Calculated properties

formula	symmetry	case	method	remark	result
SnSiC$_2$	R3m	-	PBEsol	-	hole effective mass (harmonic mean over directions) 0.402 m_0; modulus of rigidity (Hill average) 117.1 GPa; Young's modulus (Voigt–Reuss–Hill average) 285.5 GPa; single-crystal elastic constant C11 342.2 GPa; single-crystal elastic constant C12 88.42 GPa
ZrTiO4	Pc	on the lattice of HfZrO4	PBEsol	doubtful	hole effective mass (harmonic mean over directions) 2.558 m_0
MoSeS	P$\bar{3}$m1	(0001)-plane biaxial strain: +1.6%	GFN1-xTB (tight binding)	doubtful: it relaxed to a cell whose proportions differ from the given one's by over 8%	hole effective mass (harmonic mean over directions) 1.289 m_0; E$_{strained}$ − E$_{unstrained}$ 5.046 meV atom⁻¹; mean biaxial stress (tension positive) 2.587 GPa
cadmium beryllium telluride (CdBe$_3$Te$_4$)	Cm	-	PBEsol	-	hole effective mass (harmonic mean over directions) 0.355 m_0; modulus of rigidity (Hill average) 28.17 GPa; Young's modulus (Voigt–Reuss–Hill average) 71.90 GPa; Poisson's ratio from the Hill-averaged bulk and shear moduli 0.276; polycrystalline longitudinal sound velocity 4.103 km/s
calcium tantalum oxide (CaTa$_2$O$_6$)	P4$_2$/mnm	-	PBE+U	-	hole effective mass (harmonic mean over directions) 2.511 m_0
gallium aluminum arsenide (Ga$_2$AlAs$_3$)	Cm	-	PBE	-	hole effective mass (harmonic mean over directions) 0.129 m_0
ruthenium iron carbide (RuFe$_3$C$_4$)	R3	(11$\bar{2}$0)-plane biaxial strain: -2.25%	LDA	doubtful: the gap is so narrow that the bands may be inverted	hole effective mass (harmonic mean over directions) 2.266 m_0
zinc tin lead oxide (ZnSnPb$_2$O$_4$)	I4mm	-	PBE	-	hole effective mass (harmonic mean over directions) 0.793 m_0
Mo2SeTe3	P3m1	-2.25% biaxial strain in the (0001) plane	PBE	doubtful	hole effective mass (harmonic mean over directions) 0.673 m_0
Ti$_2$Si$_3$C$_5$	P3m1	-	PBEsol	doubtful	hole effective mass (harmonic mean over directions) 0.883 m_0
Pb4Se3Te	C2/m	-	PBE	doubtful: the gap is so narrow that the bands may be inverted	hole effective mass (harmonic mean over directions) 0.083 m_0
In$_3$GaSe$_2$S$_2$	P3m1	(0001)-plane biaxial strain: +3%	LDA	doubtful: the gap is so narrow that the bands may be inverted	hole effective mass (harmonic mean over directions) 0.223 m_0